Calculated properties

When the reaction Ru(C2H5)Cp(CO)2* → Ru(C2H5)Cp(CO)* + CO* on Ru(10-15) precovered with 11.8 H per nm² (supercell area of 1.69 nm²) is calculated with r2SCAN+rVV10//rev-vdW-DF2 (remark: the same calculation in rev-vdW-DF2 missed its lab check on clean surfaces' barriers; the saddle has no imaginary mode on a rigid slab; it binds differently on the clean surface), the energy of the transition state less that on the clean surface, both relative to the gas is 1.32 eV.
When CH3CH2I* dissociation to C2H5* and I* on the Ir(111) surface with 1.9 preadsorbed EtCp ligands per nm² (supercell area of 1.61 nm²) is calculated with optB88-vdW//rev-vdW-DF2 (remark: the same calculation in rev-vdW-DF2 missed its lab check on clean surfaces' barriers; the clean surface's cell may differ in width; further bonds break past the saddle), the energy of the transition state less that on the clean surface, both relative to the gas is 0.32 eV.
When bond scission in (CH3)2NNH2* to give N(CH3)2* and NH2* on Rh(111) with a pre-existing NH adlayer of density 7.9 nm⁻² (supercell area of 1.01 nm²) is calculated with r2SCAN+rVV10//rev-vdW-DF2 (remark: the same calculation in rev-vdW-DF2 missed its lab check on clean surfaces' barriers; the layer rearranges into a higher form than its reference, and a lower one may exist; the slab's lower magnetic state isn't used; it binds differently on the clean surface), the energy of the transition state less that on the clean surface, both relative to the gas is 1.90 eV.